Calculated properties

Compound & Symmetry & Theory & Remark & Excess enthalpy over a mechanical mixture of Amm2 Cd$_4$S$_2$SeTe and Amm2 Hg$_4$S$_2$SeTe [meV per atom] \\
\hline
CdHg3S2SeTe & Amm2 & r²SCAN0 & doubtful: it includes the strain energy of another functional's geometry & 15.22 \\
Cd$_3$HgS$_2$SeTe & Amm2, no. 38 & r²SCAN & - & 10.62 \\
Cd2Hg2S2SeTe & Amm2 & rVV10 & doubtful: it includes the strain energy of another functional's geometry & 2.940 \\